Computed values

[MACE-MPA-0 (machine-learned potential)] MnPd₄Cu₃ [P4/mmm, no. 123], Ni-for-Cu substitution (Ni_Cu) (site 2 of 3), 1 in 12 (remark: not the ground state): substitution energy = 0.44 eV
[LDA] Sc₅Si₃ [P6₃/mcm, no. 193], Ba-for-Sc substitution (Ba_Sc) (8-fold site), 1 in 20 (remark: doubtful: it includes the strain energy of another functional's geometry): substitution energy = 3.34 eV
[HSE06] La2Fe2GeSi [P4mm], Sn substituting for Si, 1 in 4 (remark: doubtful: it includes the strain energy of another functional's geometry): substitution energy = 0.97 eV
[PBEsol] IrCo₄Cu₃Al₈ [Pmm2, no. 25], Li-for-Cu substitution (Li_Cu) (next to 8 Al, 5 Cu and 1 Ir), 1 in 6: substitution energy = 0.08 eV